| Crystal | Space group | System | Functional | Remark | Result |
|---|---|---|---|---|---|
| CNNb2 | R-3m | -0.5% (10-10) biaxial strain | PBE | - | calculated E_g 0.00 eV |
| Ag2Nb4O11 | C2/m | - | PBEsol | without LO-TO splitting | ω_max(Γ) 952 cm-1 |
| potassium silver lutetium chloride K2AgLuCl6 | Fm-3m | under 4 GPa | PBE+D3 | - | mean atomic volume 26.1 A^3/atom |
| vanadium rhenium selenide VReSe4 | - | isolated sheet, at the lattice parameters of VReS4 | PBE | - | directionally averaged hole effective mass (harmonic mean) 1.191 mₑ |
| lanthanum yttrium oxide La5YO9 | P3m1 | +2.4% (0001) biaxial strain | PBE | - | a 3.992 Å; cell parameter along the c axis 17.86 Å; volumetric mass density 6.247 g/cc; average distance from each atom to its closest neighbor 2.428 Å; shortest La nearest-neighbour distance 2.382 Å; distance from La to its farthest first-shell neighbor 2.718 Å |
| MnFeP2 | Cc | - | r2SCAN | - | density of states N(E) averaged over approximately E_F ± 0.4 eV 0.484 states/eV per atom; DOS spin polarization near E_F -50.78 %; maximum site-projected spin moment 1.702 Bohr magnetons |
| GeO8SiZr2 | I-4 | - | PBE | - | ΔH_f -2.86 eV per atom |
| lead zinc sulfide PbZnS2 | P3m1 | - | mBJ | - | directionally averaged hole effective mass (harmonic mean) 0.696 mₑ |
| SnSi3Ge4 | P-4m2 | +1.6% uniaxial strain along [001] | HSE06@PBE | - | calculated smallest direct gap 0.958 eV |
| O10SbTa3 | Pmm2 | uniaxial strain ∥ [001]: +2.4%, transverse dimensions constant | PBEsol | - | calculated E_g 0.99 eV |
| BaHfO6SrTi | Cm | -1% strain applied along the [001] axis | r2SCAN | - | E_strain 1.226 meV per atom; σ_uniaxial (tensile > 0) -2.775 GPa |
| cadmium tin magnesium oxide Cd2SnMgO4 | P4mm | - | PBE | doubtful: the gap is so narrow that the bands may be inverted | directionally averaged hole effective mass (harmonic mean) 1.728 mₑ |
| cadmium zinc oxide CdZnO2 | Cm | 61% unlike-species pairs, Cm ordering | PET-OMAD-S (machine-learned potential) | - | mean atomic volume 13.8 A^3/atom |
| lithium tantalum niobium oxide Li2TaNbO6 | R3 | - | PET-OMAD-S (machine-learned potential) | - | mean atomic volume 10.5 A^3/atom |
| copper scandium gallium oxide Cu2ScGaO4 | P-3m1 | - | PBEsol | - | transverse elastic wave velocity in the polycrystal 3.053 km s⁻¹; Debye temperature derived from elastic moduli 449.1 K |
| Ge2Sc2Te5 | P3m1 | 14% unlike-species pairs, P3m1 ordering | rev-vdW-DF2 | - | mean atomic volume 28.2 A^3/atom |